Computed values

Q: What does HSE06-D3(BJ)//r2SCAN+rVV10 with a CCSD(T) cluster correction give for the reaction O-AlEt2* + N2H4 → O-AlEt(NHNH2)* + C2H6 (co-reactant's ligand exchange; following O-H* + AlEt3 → O-AlEt2* + C2H6; the grafted Al is bonded to one O and one OH of the surface) on α-cristobalite SiO2(101) with 4.9 single silanols per nm² (1.63 nm² cell) (remark: not checked against measurements)?
A: The net energy change from isolated reactants to isolated products is -0.58 eV, the E(adsorbed products before desorption) − E(separated reactants) is -0.82 eV and the volatile by-product desorption energy is 0.24 eV.

Q: What does G0W0@ωB97X-D3(BJ)//ωB97X-D3(BJ) give for gaseous AuCl(CNMe) (name: chloro(methyl isocyanide)gold) (remark: not checked against measurements)?
A: The ionization energy of occupied level 1, counted from the highest, degenerate levels grouped is 9.5 eV, the ionization energy of occupied level 2, counted from the highest, degenerate levels grouped is 10.0 eV, the ionization energy of occupied level 3, counted from the highest, degenerate levels grouped is 11.2 eV, the ionization energy of occupied level 4, counted from the highest, degenerate levels grouped is 11.6 eV, the ionization energy of occupied level 5, counted from the highest, degenerate levels grouped is 12.0 eV and the ionization energy of occupied level 6, counted from the highest, degenerate levels grouped is 14.3 eV.

Task: estimate the rev-vdW-DF2 result for Al(CH3)2Cl adsorbed on Al/Sc-terminated Al3Sc(111) precovered with 3.0 (Cp) per nm² (2.03 nm² cell) (remark: this method missed its lab check on clean surfaces; the surface itself rearranges; may include a further rebuilding of the surface).
Answer: adsorption energy ΔE_ads (exothermic negative) -0.89 eV

Task: estimate the RPBE//r2SCAN+rVV10 result for the etch step (*Ge)2(*GeH)Ge(OCH3) + H2O(g) → (*Ge)2Ge(OCH3)(OH) + *GeH2 (H2O breaking the Ge-Ge dimer bond) on Ge(100)-(2×1):H with one H per dimer atom (lateral cell size: 1.28 nm²) (remark: r2SCAN+rVV10 missed its lab check on barriers).
Answer: activation energy E_a with respect to the adsorbed reactant state 1.35 eV, relative TS energy (separated reactants = 0) 1.28 eV and E_a (reverse) 0.85 eV

Q: What does RPBE on r2SCAN geometries give for a recoil event initiated on the nitrogen sublattice of BN (hexagonal BN structure, bonded to 3 B, 192-atom cell at 0 K, at r2SCAN+rVV10's lattice, kicked about 3° off [0001], 88° from pointing at a bonded neighbour, on a line that passes 0.2 Å from the B atom 3.2 Å ahead, one trajectory after a recoil of 32.6 eV) (remark: not checked against measurements)?
A: The trajectory maximum of E_pot − E_pot(perfect crystal) is 23.12 eV.

Q: What does HSE06 ΔSCF on r2SCAN+rVV10 geometries give for a C atom (in C6H18N3Zr; bonded to 3 H and N; one of 6 alike) of the adsorbed product of the step O-H* + Zr(NMe2)4 → O-Zr(NMe2)3* + HNMe2 on hydroxylated β-Ga2O3(010), with 5.8 terminal OH and 5.8 bridging OH per nm² (coverage 0.73 per nm²) (remark: not checked against measurements; the product may have lower forms)?
A: The C 1s core-level binding-energy shift relative to C bonded to 3 H and N in gaseous Zr(NMe2)4, averaged over 8 such atoms is -0.75 eV.

Q: What does DD-PBE0 on HSE06 geometries give for the Sn–Nb complex (Sn_Hf–Nb_Hf) in monoclinic HfO2 (P2_1/c) (charge -2, spin 1/2, about C1 symmetry, nucleus: Hf with 7 O at 2.04 to 2.25 Å, 3.54 Å from the atom with the most spin)?
A: The net spin within the atom's Voronoi cell is 0.002 electrons.

Task: estimate the rev-vdW-DF2 + harmonic transition-state theory result for outward diffusion of F at the Rh(111) surface (the most weakly bound atom of an adsorbed layer of 5.3 F atoms/nm² (3 per cell), with the others left on the surface, from its most stable site 2.15 to 4.3 Å deep to that on the surface) (remark: not checked against measurements; a host atom moved far off its site; metastable, as a structure with a displaced host atom lies lower; a lower route may have been missed).
Answer: log₁₀(k/s⁻¹) at 200 °C 0.7, log₁₀(k/s⁻¹) at 300 °C 2.7 and log₁₀(k/s⁻¹) at 400 °C 4.1

Task: estimate the rev-vdW-DF2 result for H2O adsorbed on Mo(110) precovered with 1.8 CH2CHCHCH2 per nm² (1.12 nm² cell) (remark: the layer has a lower arrangement that the search missed).
Answer: closest O(ads)–Mo(surf) contact 2.35 Å and r_max(O–H), adsorbate-internal bonds 0.99 Å

Q: What does r2SCAN+rVV10 give for non-polar orthorhombic HfO2 (space group Pbcn) co-doped with 6.25 cat.% Ca and 12.5 cat.% Nb (zero pressure, one Hf26Nb4Ca2O64 SQS)?
A: The effective CN of O is 2.8 and the average bond length of O is 2.069 Å.

Q: What does optB88-vdW//rev-vdW-DF2 give for the reaction CoH(PF3)4* + H* → Co(PF3)4* + H2* on Co/Si-terminated CoSi(100) precovered with 10.2 H per nm² (1.56 nm² cell) (remark: the same calculation in rev-vdW-DF2 missed its lab check on clean surfaces' barriers)?
A: The activation barrier from reactants adsorbed at infinite separation is 0.53 eV.

Q: What does r2SCAN ΔSCF give for a Ga atom (neighbours O at 1.75, 1.79 and 1.83 Å; nearest metal Zn at 2.59 Å; 2.38 Å from the defect) at an O vacancy (charge +2; the missing O was bonded to 2 In and 1 Ga; nearest metals Ga at 2.4 Å, In at 2.4 Å, In at 2.4 Å, Zn at 3.0 Å and In at 3.6 Å) in amorphous In-Ga-Zn oxide (In:Ga:Zn = 1:2:1) (remark: not checked against measurements; a learned potential made the glass; without the cell's charged background, about 0.2 eV higher per unit of positive charge)?
A: The core-electron binding energy shift ΔCEBE of Ga 2p from the Ga mean in the defect-free film is 1.12 eV.

Q: What does DFT (r2SCAN) give for vacancy-assisted Fe migration in AlTi2N (P6_3/mmc) (replacing aluminum, with an aluminum-site vacancy as its partner) (remark: this method missed its lab check; diffusion in real samples may be far faster)?
A: The activation energy of diffusion with equilibrium vacancies, referenced to bulk Al is 4.12 eV.

Task: estimate the DFT (r2SCAN) result for the Zr–La complex (Zr_Al–La_Al) in α-Al2O3 (R-3c) (most stable configuration of each charge state) (remark: its two charges lie on unlike sites or axes; not checked against measurements).
Answer: (1-/0) thermodynamic transition level above the valence band edge 6.17 eV, pressure coefficient of the (0/-1) transition level relative to the valence band maximum 20 meV/GPa and pressure coefficient of the (0/-1) transition level relative to the conduction band, as depth below the CBM 30 meV/GPa

Q: What does r2SCAN on r2SCAN+rVV10 geometries give for one Ne atom in hydrogenated amorphous silicon carbonitride (SiCN:H) with 21% H (modelled as Si46N32C26H28) (at one cell's bottleneck, in a ring of 10 Si, 7 C and 3 N atoms, centred 1.83 Å from the nearest atom of the undisturbed glass, closest contact Ne to H 1.97 Å) (remark: not checked against measurements; the glass is a bond-switching model)?
A: The activation energy for permeation, from the gas phase to the top of the easiest path through the glass is 0.33 eV and the diffusion energy barrier ΔE_diff (top of the easiest pathway through the glass, with the lowest-energy site as zero) is 0.38 eV.

Q: What does r2SCAN+rVV10 give for the etch step (*N)(*O)2Si(NH2) + HF(g) + NH3(g) → (*N)(*O)2SiF + NH3(g) + NH3(g) (HF replacing NH2, with NH3 as the proton's relay) on NH2/OH/NH-terminated a-Si2N2O (1.7, 3.4 and 3.4 groups/nm², respectively) (at the silicon atom that originally has 1.63 and 1.64 Å Si-O bonds and 1.71 and 1.72 Å Si-N bonds, losing the 1.71 Å bond, 1.18 nm² per cell) (remark: this method missed its lab check on barriers; a higher saddle may lie on the way; a proton is already shared or passed in the adsorbed state; its edge-sharing tetrahedra may be unusually reactive; one patch of a glass that a learned potential made; one site of one small amorphous model; other bonds change too; the saddle covers only a later part of the step; the saddle may be that of another motion; the surface is metastable, as it has a lower form)?
A: The activation energy E_a with respect to the adsorbed reactant state is 0.43 eV.